Simulation summary

We ran PET-OMat-S+D3(BJ) (machine-learned potential) on Cd4ZnHgSe6 in P1 and found that its polycrystalline transverse sound velocity is 1.627 km s⁻¹ and its Debye temperature from elastic wave velocities is 180.2 K.
When BaSeSO6 in R3 is calculated with HSE06+D3(BJ), the polycrystalline transverse sound velocity is 1.098 km s⁻¹ and the Debye temperature from elastic wave velocities is 131.6 K.
We ran GGA-PBEsol on IrSiS in P21/c and found that its polycrystalline transverse sound velocity is 3.349 km s⁻¹ and its Debye temperature from elastic wave velocities is 443.4 K.
We ran MACE-MPA-0 (machine-learned potential) on ZnCdHgSe2Te in Cm and found that its polycrystalline transverse sound velocity is 1.585 km s⁻¹ and its Debye temperature from elastic wave velocities is 170.3 K.
When InGaAlBAs4 in I-4 is calculated with GGA-PBEsol, the polycrystalline transverse sound velocity is 2.973 km s⁻¹ and the Debye temperature from elastic wave velocities is 355.1 K.
We ran GGA-PBEsol on BeMg3Te4 in Cm and found that its polycrystalline transverse sound velocity is 1.921 km s⁻¹ and its Debye temperature from elastic wave velocities is 206.1 K.
We ran PET-OMat-S (machine-learned potential) on CaMg2VO4 in Cmmm (remark: not the ground state) and found that its polycrystalline transverse sound velocity is 5.046 km s⁻¹ and its Debye temperature from elastic wave velocities is 743.2 K.
When YScV2O8 in I-4 is calculated with LDA, the polycrystalline transverse sound velocity is 3.502 km s⁻¹ and the Debye temperature from elastic wave velocities is 533.6 K.
When ordered Zr0.5Ti1.5Pd in Amm2 is calculated with PET-OMat-S (machine-learned potential), the polycrystalline transverse sound velocity is 2.462 km s⁻¹ and the Debye temperature from elastic wave velocities is 318.9 K.
We ran r²SCAN on CaRu2S5O in Cm and found that its polycrystalline transverse sound velocity is 3.159 km s⁻¹ and its Debye temperature from elastic wave velocities is 409.6 K.
We ran MACE-MPA-0 (machine-learned potential) on Ti6Nb3NiPd2 in Cmmm and found that its polycrystalline transverse sound velocity is 2.261 km s⁻¹ and its Debye temperature from elastic wave velocities is 299.4 K.
We ran PET-OMat-S (machine-learned potential) on ordered Hf0.5Zr0.5CrMo in Imm2 and found that its polycrystalline transverse sound velocity is 2.514 km s⁻¹ and its Debye temperature from elastic wave velocities is 329.7 K.
We ran GGA-PBEsol on Sr2PbGe3Sb3As in Cm and found that its polycrystalline transverse sound velocity is 2.027 km s⁻¹ and its Debye temperature from elastic wave velocities is 220.2 K.
We ran GGA-PBEsol on Au2Na5Ag in P-4m2 and found that its polycrystalline transverse sound velocity is 1.297 km s⁻¹ and its Debye temperature from elastic wave velocities is 155.8 K.
When SrCrGe in P4/nmm is calculated with GGA-PBEsol (remark: not the ground state), the polycrystalline transverse sound velocity is 2.405 km s⁻¹ and the Debye temperature from elastic wave velocities is 279.7 K.
When ordered CdS0.75Te0.125Se0.125 in Pm is calculated with GGA-PBEsol, the polycrystalline transverse sound velocity is 1.781 km s⁻¹ and the Debye temperature from elastic wave velocities is 201.4 K.
When Pt4SO3 in I-42m is calculated with PET-OMAD-S (machine-learned potential), the polycrystalline transverse sound velocity is 1.613 km s⁻¹ and the Debye temperature from elastic wave velocities is 226.4 K.
We ran PET-OMAD-S (machine-learned potential) on ordered CsBa0.25Sr0.75Bi in I-42m and found that its polycrystalline transverse sound velocity is 1.069 km s⁻¹ and its Debye temperature from elastic wave velocities is 96.84 K.
When Cs2SnZn2Te4 in C2/m is calculated with GGA-PBEsol, the polycrystalline transverse sound velocity is 1.580 km s⁻¹ and the Debye temperature from elastic wave velocities is 160.3 K.
When Na2MgZrS4 in P2/m is calculated with GGA-PBEsol, the polycrystalline transverse sound velocity is 3.287 km s⁻¹ and the Debye temperature from elastic wave velocities is 401.4 K.
When InAlS2 in C2/c is calculated with GGA-PBEsol, the polycrystalline transverse sound velocity is 1.781 km s⁻¹ and the Debye temperature from elastic wave velocities is 207.3 K.
We ran GGA-PBEsol on GaB2NP2 in P3m1 and found that its polycrystalline transverse sound velocity is 5.781 km s⁻¹ and its Debye temperature from elastic wave velocities is 836.2 K.
When ordered Mg0.5Zn0.5BeSeS in P2 is calculated with PET-OMat-S (machine-learned potential), the polycrystalline transverse sound velocity is 3.101 km s⁻¹ and the Debye temperature from elastic wave velocities is 382.9 K.
When Ni3PtAl8 in Pm-3m is calculated with BEEF-vdW, the polycrystalline transverse sound velocity is 3.072 km s⁻¹ and the Debye temperature from elastic wave velocities is 406.5 K.